When Cs3Cl2Br (P-3m1) is calculated with DFT-HSE06, the V/N is 45.6 Å³/atom. When the (10-10) face of ScZrIn (P6_3/mmc) (17.3 Å thick) is calculated with PET-OMat-S (machine-learned potential), the surface formation energy is 1.27 J/m2.